First-principles data

The reaction NH3(g) → NH2* + H* (dissociative adsorption) at facing atoms of two dimer rows (bare Si and bare Si) on clean Si(001)-2×1 (2.36 nm² cell) was studied in HSE06-D3(BJ)//r2SCAN+rVV10 (remark: its electronic state is in doubt; its k-points omit Γ, so the gap may be too wide), where its computed gap of the thin slab with its surface states (at the transition state) equals 0.58 eV.

Within HSE06-D3(BJ)//r2SCAN+rVV10, the etch step (*O)3SiF + CF2(g) → (*O)2SiF-CF2-*O (CF2 inserting into the Si-O back bond) on amorphous SiO2 slab terminated with OH at an areal density of 4.1 nm⁻² (at a site with one Si that starts bonded to F at 1.56, O at 1.61, O at 1.62 and O at 1.63 Å, whose 1.61 Å bond breaks, 1.45 nm² cell) (remark: one patch of a glass that a learned potential made; one site of one small amorphous model; the surface is metastable, as it has a lower form) is found to have a computed gap of the thin slab with its surface states (before the step) of 7.30 eV, a highest occupied level of the slab (before the step, relative to vacuum) of -9.00 eV, a lowest unoccupied level of the slab (before the step, relative to vacuum) of -1.70 eV, a computed gap of the thin slab with its surface states (at the transition state) of 5.80 eV and a computed gap of the thin slab with its surface states (with the products adsorbed) of 7.33 eV.